DFT results

Within r2SCAN, W2RhNi [Pmm2] is found to have a formation energy of 0.0 eV/atom. SrMgZn2Al2 [P-3m1] was studied in WC, where its formation energy equals -0.2 eV/atom. InGa5P3Sb3 [P3m1] was studied in r2SCAN, where its formation energy equals -0.2 eV/atom. rhombohedral KScIn2Br6 [No. 146] was studied in HSE06, where its formation energy equals -1.5 eV/atom. Within AM05, Cs2Li2SeTe [P4mm] is found to have a formation energy of -1.1 eV/atom. monoclinic Ag2Al2SeS3 [No. 5] was studied in r2SCAN, where its formation energy equals -0.9 eV/atom. Within r2SCAN, rhombohedral KRhSe2 [No. 166] is found to have a formation energy of -0.9 eV/atom. Within r2SCAN, triclinic BeZnSi2SbP3 [No. 1] is found to have a formation energy of -0.3 eV/atom. cubic VW [No. 227] was studied in OFR2, where its formation energy equals -0.1 eV/atom. Within AM05, rhombohedral SrBi2ZrO6 [No. 146] is found to have a formation energy of -2.2 eV/atom. MgRhNi2C [P4/mmm] was studied in HSE06 (remark: doubtful: it includes the strain energy of another functional's geometry), where its formation energy equals -0.3 eV/atom. rhombohedral Ga2AlBAs4 [No. 160] was studied in rMS-RPBEl, where its formation energy equals -0.2 eV/atom. tetragonal Ti3Si4 [No. 139] was studied in optPBE-vdW, where its formation energy equals -0.3 eV/atom. orthorhombic W2Co3Al [No. 65] was studied in PET-OMat-S (machine-learned potential), where its formation energy equals -0.1 eV/atom. Within rSCAN, Ta2ZrC3 [Immm] (remark: doubtful: it includes the strain energy of another functional's geometry) is found to have a formation energy of -0.9 eV/atom. monoclinic Ba2CaNbS6 [No. 12] was studied in r2SCAN-L (remark: doubtful: it includes the strain energy of another functional's geometry), where its formation energy equals -1.7 eV/atom. Within PBEsol, rhombohedral LuMgPO [No. 166] is found to have a formation energy of -2.0 eV/atom. Within rVV10, trigonal Sn2ZrS4Se2 [No. 156] is found to have a formation energy of -0.8 eV/atom. Within PBEsol, trigonal Ta3VN2 [No. 156] is found to have a formation energy of -0.9 eV/atom. Within SCAN, Ta2V2CN [Pm] (remark: doubtful: it includes the strain energy of another functional's geometry) is found to have a formation energy of -0.8 eV/atom. tetragonal Ga5P3Sb2 [No. 119] was studied in LDA (remark: doubtful: it includes the strain energy of another functional's geometry), where its formation energy equals -0.2 eV/atom. orthorhombic YHfZr2 [No. 65] was studied in r2SCAN, where its formation energy equals 0.2 eV/atom. Within r2SCAN, LiLuC [F-43m] is found to have a formation energy of -0.4 eV/atom. Within PBEsol, Co5Al4Si [P4/mmm] is found to have a formation energy of -0.6 eV/atom.